DFT results

HSE06-D3(BJ)//r2SCAN+rVV10 predicts that the reaction O-H* + Ru(acac)3 → O-Ru(acac)2* + Hacac (Ru(acac)3 = tris(acetylacetonato)ruthenium) on amorphous HfO2 with 6.7 OH per nm² (2.39 nm² cell) (remark: r2SCAN+rVV10 missed its lab check on barriers; one patch of a glass that a learned potential made) has an activation barrier (from the adsorbed state) of 1.51 eV and a transition-state energy (relative to the separated reactants) of -0.34 eV.